DFT results

Compound  Space group  Method  Remark  Total magnetic moment per atom [μB per atom]
cubic Na2ZnCl4  Fd-3m  r²SCAN+rVV10  -  0.0
orthorhombic ZnBeO2  Pna2_1  DFT-r2SCAN  -  0.0
hexagonal LuPtP  P-6m2  DFT-r2SCAN  -  0.0
orthorhombic MgCuSb  Pnma  DFT-r2SCAN  -  0.0
tetragonal Co7Al8  P4/m  DFT-r2SCAN  the magnetic order is undecided  0.0
tetragonal Ba2Bi  I4/mmm  r²SCAN+rVV10  -  0.0
trigonal SrInGeH  P3m1  r²SCAN+rVV10  -  0.0
monoclinic MgZn5N4  C2  DFT-r2SCAN  -  0.0
tetragonal NpSbTe  P4/nmm  DFT-r2SCAN  the magnetic order is undecided  0.0
KIr2As2  I4/mmm  DFT-r2SCAN  -  0.0
Mg4Ir2Pt  I4/mmm  DFT (LDA)  -  0.0
trigonal In2Ge3Te3O18  P321  DFT-HSE06  -  0.0
tetragonal ThCo2GaGe  P4/nmm  DFT-r2SCAN  -  0.0
rhombohedral ThSnBr6  R-3  r²SCAN+rVV10  -  0.0
tetragonal Ac2ScSiAs  P4/nmm  DFT-r2SCAN  the magnetic order is undecided  0.0
BaSc4Au3In  P4/nmm  DFT-r2SCAN  -  0.0